Calculated properties

(101)-oriented α-cristobalite SiO2 with surface concentrations of 2.4 × 10¹⁴ OSi(CH3)3/cm² and 2.4 × 10¹⁴ OH/cm², intact adsorbed acetylacetone (enol), adsorption density 0.61 nm⁻² by r2SCAN on r2SCAN+rVV10 geometries (remark: one of several forms of this termination; at best metastable, as a reacted form is lower) -> ΔE_vac (adsorbate-covered minus adsorbate-free surface) -0.55 eV